Calculated properties

YLuGe2O7 in C2 by r2SCAN -> volume 13.9 Å³/atom
VSnSSe3 in Cm by PBE -> net moment 0.10 μB/atom
GeSb2S4 in R3m, Pb substituting for Sb (site 1 of 2), 1 in 8 by PBE -> theoretical widest gap near the Fermi level 0.223 eV, theoretical gap between filled and empty levels 0.000 eV
ZnSe, neutral Zn self-interstitial, 32-atom supercell by PBEsol -> largest shift of a host atom 0.103 Å
WGeSi in I4mm, vanadium at the W position, 1 in every 9 substituted by PBE -> substitution energy -0.56 eV
NbV2Si6(001) surface in C222, film thickness 6.5 Å by PBE -> mean distance to the nearest neighbour 2.521 Å, distance between the film's outermost nuclei 4.486 Å, shortest distance between two atoms 2.446 Å
AlTaO4 in C2/c by PBEsol -> lattice constant a 6.330 Å, lattice constant b 10.01 Å, lattice constant c 4.721 Å, density 7.971 g/cm³, mean distance to the nearest neighbour 1.858 Å, β of the conventional cell 130.8 °; vs experimental value: AlTaO4 (alumotantite, Pbcn): density = 7.47 g/cm³
BaSrZrTiO6 in Pmmm by PBEsol -> density 5.738 g/cm³, mean distance to the nearest neighbour 2.161 Å, lattice constant a 4.075 Å, lattice constant b 5.713 Å, lattice constant c 5.719 Å, mean distance from Ba to its 12 nearest neighbours 2.879 Å